Computed values

According to DD-RSH-CAM, wurtzite MgSe (P63mc) has a calculated smallest direct gap of 4.302 eV. Experimentally, MgSe (zinc blende, F-43m) has a band gap of 4.05 eV (300 K).
According to r²SCAN, cristobalite-type AlPO4 (I-4, tetragonal) (uniaxially strained by +1.5% along [100]) has a calculated smallest direct gap of 6.425 eV.